First-principles data

We ran r2SCAN on Ta2RhPd [I4/mmm] and found that its L* value is 84, its CIELAB a* is -4, its b* coordinate in CIELAB colour space is 9 and its C*ab is 10. We ran r2SCAN+rVV10 on Y4Bi2AsS [P2/m] and found that its number of 4d electrons per yttrium atom in filled states is 2.0, its number of 6s electrons per bismuth atom in filled states is 1.6, its mean energy of the filled bismuth 6s states measured from the Fermi level is -11.17 eV, its number of 6p electrons per bismuth atom in filled states is 3.8, its mean energy of the filled bismuth 6p states measured from the Fermi level is -2.59 eV and its number of 4s electrons per arsenic atom in filled states is 1.5. When PdCu7 [Fm-3m] is calculated with r2SCAN, the electric field gradient Vzz at Pd is 0.00 ×10²¹ V/m². When CsRbAlF6 [P3m1] is calculated with r2SCAN, the μ_0M_s is 0.077 T and the spin polarisation P(EF) is -100 %.